## Si2H6* → SiH3SiH2* + H* on Ru(10-15) with 2.4 nm⁻² of preadsorbed N,N'-dimethylacetamidinate, 1.69 nm² cell, Me-amd: N,N'-dimethylacetamidinate
harmonic transition-state theory on RPBE//rev-vdW-DF2 results
remark: an adsorbate has partly split; an adsorbed state may be short-lived
log10 of the reverse rate constant in s⁻¹ at 300 °C, per site at unit coverages: 10.2

## scission of surface-bound Mo(C6H6)2 into surface-bound Mo(C6H6) and C6H6 on Mo(111)
RPBE//rev-vdW-DF2 results
remark: the path may rise further; only an estimate, as no saddle converged
transition-state energy relative to the gas-phase reactant: 1.83 eV

## SiH2CH3 on NiSi(111), Ni/Si-terminated, precovered with EtCp at 1.9 nm⁻², simulation cell of 1.54 nm² in the surface plane
RPBE//rev-vdW-DF2 results
remark: the same calculation in rev-vdW-DF2 missed its lab check on clean surfaces
formation energy (gas-phase references: CH4, SiH4, H2): -0.06 eV

## Si-O hydrolysis step in acidic wet etching of SiO2 (modeled by the Si(OH)3-OSi(OH)3 cluster) with aqueous H3O⁺, 6 extra explicit H2O, [etchant] = 1 M, associative pathway
ωB97M-V/SMD//B3LYP-D4 results
remark: this method missed its lab check; the change with temperature is unreliable; a lower path may exist; probably too high, as the hydronium must stay beside the bond
Gibbs energy of activation at 80 °C taken as the largest increase from the reactants or any preceding minimum: 87.6 kJ/mol
log10 of the Eyring rate constant per bond (s⁻¹) at 80 °C and 1 M etchant: -0.1
Gibbs energy of activation at 160 °C taken as the largest increase from the reactants or any preceding minimum: 104.8 kJ/mol
log10 of the Eyring rate constant per bond (s⁻¹) at 160 °C and 1 M etchant: 0.3

## non-crystalline In-Ga oxide of metal composition In:Ga = 3:1, Ga atom (bonded to 5 O; 2.24 Å from the defect) at interstitial H (charge +1; as a hydroxyl; nearest metals Ga at 2.2 Å, In at 2.6 Å, In at 2.6 Å, In at 2.7 Å and In at 2.7 Å)
r2SCAN meta-GGA results
remark: not checked against measurements; a learned potential made the glass; without the cell's charged background, about 0.2 eV higher per unit of positive charge; with the core hole its sign may differ
initial-state Ga 1s binding energy relative to the average for gallium in the defect-free film: -0.02 eV
Ga 1s BE shift (initial state only, same atom, defective minus pristine): 0.29 eV

## cubic RuSi [Pm-3m], diffusion of interstitial bromine, Br displaces a lattice Si atom and takes its site en route, Br2 pressure of 1 bar, dilute-solution approximation, compound formation neglected
r2SCAN+rVV10 + harmonic transition-state theory on rescaled r2SCAN geometries and vibrations results
remark: not checked against measurements; the small cell strains the interstitial, raising its energy; the small cell strains the saddle, raising its energy; one saddle of the network is mostly a move of host atoms, with an assumed prefactor; the barrier differs much at the rougher settings that chose the path
base-10 logarithm of the permeability in atoms per meter per second at 100 °C: -145.1
base-10 logarithm of the permeability in atoms per meter per second at 400 °C: -72.6
base-10 logarithm of the permeability in atoms per meter per second at 800 °C: -38.9

## fluorinated α-Al2O3(0001) with 15.3×10¹⁴ F/cm², ligand transfer F* + AlCl(CH3)2 → CH3* + AlFCl(CH3), which hands CH3 to a top Al atom (originally bonded to 3 O and 3 F; already with 1 CH3 in place of as many F), lateral cell area of 1.37 nm²
HSE06-D3(BJ)//r2SCAN+rVV10 results
remark: not checked against measurements
ΔE_ads before reaction (negative if bound): -0.56 eV
ΔE (separated reactants → separated products, most stable surface structure found): 1.18 eV

## amorphous In-Ga-Zn oxide (In:Ga:Zn = 1:3:2), O atom (bonded to 2 Ga and 1 Zn; 3.35 Å from the defect) at an O vacancy (charge +2; the missing O was bonded to 2 In and 1 Ga; nearest metals In at 2.2 Å, Ga at 2.8 Å, In at 3.0 Å, Zn at 3.2 Å and Ga at 3.3 Å)
HSE06 on r2SCAN geometries results
remark: such values missed their lab check; a learned potential made the glass
electric quadrupole coupling constant C_Q of the O-17 nucleus: 5.37 MHz

## hexagonal NbSi2 [P6_222], Pd_Nb
RPBE on r2SCAN geometries results
remark: not checked against measurements
defect formation energy of dissolved Pd, chemical potentials fixed by bulk Pd and bulk Nb: 1.83 eV

## O vacancy with 2 added H atoms near the amorphous ZrO2/amorphous Al2O3 interface, in the amorphous Al2O3, 0.1 Å away from interface 1
HSE06 hybrid DFT results
remark: one site in one model; one charge is only metastable; the glass itself may hold the carrier; this method missed its lab check
defect level (-1/-2) above EV of a-ZrO2: 5.17 eV

## α-cristobalite SiO2(101) with 4.9 single silanols per nm², reaction Y-O-H* + SiH(NMe2)3 → Y-O-SiH(NMe2)2* + HNMe2 (next cycle's ligand exchange; following O-H* + YCp3 → O-Y(C5H5)2* + CpH and then O-Y(C5H5)2* + H2O → O-Y(C5H5)(OH)* + CpH and then O-Y(C5H5)(OH)* + H2O → O-Y(OH)2* + CpH; the grafted Y is bonded to three O and one OH of the surface), 1.63 nm² cell
RPBE//r2SCAN+rVV10 results
remark: r2SCAN+rVV10 missed its lab check on barriers; a barrierless path may exist; a higher saddle may lie on the way; a surface group had already gained or lost an atom, unlike in the equation; the reference surface relaxed to a lower form; the starting fragment isn't quite the equation's
forward barrier from the adsorbed state: 0.87 eV
E(TS) − E(separated reactants): 1.19 eV
ΔE‡_rev (adsorbed products → TS): 1.32 eV
overall kinetic barrier (largest E_later − E_earlier over all pairs of states, counting desorption): 1.19 eV

## adsorbed HCHO on Al-terminated Ni2Al3(10-11)
rev-vdW-DF2 results
remark: this method missed its lab check on binding energies
harmonic Gibbs free energy of adsorption at 10 Pa and 200 °C: -1.28 eV
harmonic Gibbs free energy of adsorption at 10 Pa and 300 °C: -1.02 eV
harmonic Gibbs free energy of adsorption at 10 Pa and 400 °C: -0.76 eV

## H transfer to the surface (AlH(CH3)2* → Al(CH3)2* + H*) on the Al-terminated RuAl(100) slab with a preadsorbed Ru layer of 22.3 atoms nm⁻², simulation cell of 1.07 nm² in the surface plane
harmonic transition-state theory on rev-vdW-DF2 results
remark: this method missed its lab check on clean surfaces' barriers; the layer has a lower arrangement that the search missed; the program warned about an electronic state; the layer is metastable
log10 of the reactive sticking probability at 300 °C: 0.0

## pristine GaN(10-10), ordered monolayer of the carboxylic acid C8H8O2 (R-COOH → RCOO* + H*, R = benzyl, H* on a surface anion), coverage 4.06 molecules nm⁻², 2 per surface cell
BEEF-vdW on rev-vdW-DF2 geometries results
remark: not checked against measurements
grafting energy per molecule from the vapour onto the ungrafted surface (favourable when negative): -3.17 eV

## reaction Rh(hfac)(CO)2* → Rh(CF3C(O)CC(CF3)O)(CO)2* + H* on Rh(111) precovered with 10.2 Si per nm², 1.57 nm² cell, hfac: hexafluoroacetylacetonate
harmonic transition-state theory on rev-vdW-DF2 results
remark: this method missed its lab check on clean surfaces' barriers; the surface itself rearranges; the barrier may be too high, as the path starts above the reactants' lowest state; may be too fast, as any rise to the separated fragments isn't counted
log10(k1/s⁻¹), forward step, T = 200 °C: 7.0
log10(k1/s⁻¹), forward step, T = 300 °C: 8.1
log10(k1/s⁻¹), forward step, T = 400 °C: 8.8

## intergranular diffusion of chlorine along the Σ5(310)[001] symmetrical tilt boundary of bcc tungsten
r2SCAN meta-GGA results
remark: this method missed its lab check
segregation energy relative to the most stable site in bulk W (negative = favourable): -2.18 eV

## a single Zn adatom on monolayer 1T-ZrS2
transition-state theory on HSE06//r2SCAN+rVV10 with r2SCAN+rVV10's prefactor results
remark: the same calculation in r2SCAN+rVV10 missed its lab check on barriers; the program warned about an electronic state; may depend on the cell and k-mesh; only a scale, as the barrier is under 3 kT
surface-diffusion hop rate per path, lowest-barrier direction, 250 °C: 9.8e+11 s⁻¹
surface-diffusion hop rate per path, lowest-barrier direction, 400 °C: 1.6e+12 s⁻¹

## Si(111), with one OH on each top Si atom, band of the O-H stretch of OH bonded to Si (5 modes per cell) at the reacting site before the step O-H* + SiMe3(NMe2) → O-SiMe3* + HNMe2, 1.2 nm² cell
r2SCAN+rVV10 results
remark: an idealized termination
intensity-weighted harmonic frequency ΣI_iω_i/ΣI_i: 3768 cm-1
Morse estimate of the anharmonic vibrational wave number: 3580 cm-1
harmonic vibrational frequency upon H-to-D isotopic substitution: 2743 cm-1

## rock-salt MgO with 2 Nb for Mg and 6 Li for Mg in 16 formula units, lowest arrangement found, stress-free, space group Fmmm, pseudocubic axes a ≤ b ≤ c
DFT-LDA results
remark: the same calculation in r2SCAN+rVV10 missed its lab check
soft phonon frequency for polarization along a: 178 cm-1
soft TO mode frequency for E ∥ b: 203 cm-1
soft-mode frequency (E ∥ c): 203 cm-1
soft-mode fraction of the ionic dielectric constant along a: 0.19
ratio of the soft-mode dielectric strength to the ionic permittivity along b: 0.13
soft-mode share of the c-axis lattice permittivity: 0.13

## amorphous In-Ga-Zn oxide (In:Ga:Zn = 4:2:3), O atom (neighbours Ga at 1.94 Å (which has 3 O), Zn at 2.03 Å (4 O), In at 2.19 Å (5 O), In at 2.25 Å (6 O); 3.37 Å from the defect) at an O vacancy holding one H (charge -1; as H on metal; the missing O was bonded to 1 In, 1 Ga and 2 Zn; nearest metals Zn at 1.6 Å, Ga at 1.7 Å, Zn at 2.0 Å, In at 2.6 Å and Zn at 3.2 Å)
r2SCAN meta-GGA results
remark: such values missed their lab check; a learned potential made the glass; it may ionize in a larger cell; metals trap two of the electrons, and in HSE06 such forms are almost never as stable as charge +1; the sign means little, as η is near 1
electric quadrupole coupling constant C_Q of the O-17 nucleus: 1.95 MHz
ηQ: 0.96

## the reaction Ir(CH2CHCHCH2)(Cp)* + H* → Ir(CH2CHCHCH2)* + CpH* on Ir(211) precovered with 5.5 H per nm², 1.82 nm² cell
harmonic transition-state theory on r2SCAN+rVV10//rev-vdW-DF2 results
remark: the same calculation in rev-vdW-DF2 missed its lab check on clean surfaces' barriers; the barrier may be far too high, as the path may not begin at the reactant's lowest pose; the barrier may be too low, as DFT didn't follow the whole path; a lower path may have been missed; DFT didn't follow the whole path; the saddle is mainly another motion than the bond's breaking; may be too fast, as any rise to the separated fragments isn't counted
log₁₀(k1/s⁻¹), forward step, per site with θ = 1 for each adsorbed reactant, T = 200 °C: -14.8
log₁₀(k1/s⁻¹), forward step, per site with θ = 1 for each adsorbed reactant, T = 300 °C: -10.0
log₁₀(k1/s⁻¹), forward step, per site with θ = 1 for each adsorbed reactant, T = 400 °C: -6.7

## non-crystalline In-Zn oxide of metal composition In:Zn = 1:2, Zn atom (bonded to 4 O at 1.90 to 2.15 Å), pristine structure from quench run 4
r2SCAN with semicore states results
remark: such values missed their lab check; a learned potential made the glass
⁶⁷Zn quadrupole coupling constant (C_Q): 28.4 MHz

## NH3-aided aqueous reaction of water with the SiGe model cluster GeH(SiH3)(OH)-SiH3 that breaks the Ge–Si bond, 3 additional explicit water molecules, 1 M etchant, direct pathway without an adduct, not the lowest path found
LC-ωPBE-D3(BJ)/SMD//B3LYP-D4 results
remark: this method missed its lab check; ωB97M-V's barriers for Ge and SiGe are far above those from measured etch rates
Gibbs energy of activation at 25 °C taken as the largest increase from the reactants or any preceding minimum: 131.5 kJ/mol

## step H2* + Cl* → HCl* + H* on Al/Rh-terminated RhAl(110) at a pre-existing Cl coverage of 6.9 per nm², simulation cell of 1.01 nm² in the surface plane
optB88-vdW//rev-vdW-DF2 results
remark: the same calculation in rev-vdW-DF2 missed its lab check on clean surfaces' barriers
activation barrier with respect to the separately adsorbed reactants: 1.04 eV
transition-state energy relative to that on the clean surface, both referenced to the gas phase: 0.21 eV